Task: estimate the DFT (PBEsol) result for O substituting for N at the Σ3 (111)[1-10] symmetric tilt grain boundary in rock-salt TiN (one solute atom per 0.70 nm²) (remark: not checked against measurements).
Answer: segregation energy at the most stable site, relative to a substitutional site in bulk TiN (negative = favorable segregation) -0.08 eV